Calculated properties

Formula, Symmetry, Functional, Remark, Total magnetic moment per atom [μ_B/atom]
CeRu2Si2, I4/mmm, HSE06+D3, in its own antiferromagnetic order, 0.0